PH3 on a GaN(0001) slab with 75% as many Cl as top Ga atoms (adsorbed as the whole molecule, 0.95 per square nanometre) was studied in r2SCAN+rVV10 (remark: the slab has an unscreened polarization field; at best metastable, as a reacted form is lower in r2SCAN+rVV10; a bond of the surface opens), where its closest bonding distance of adsorbate P to surface Ga equals 2.44 Å and its largest P-H bond length change, adsorbed minus free molecule equals -0.024 Å.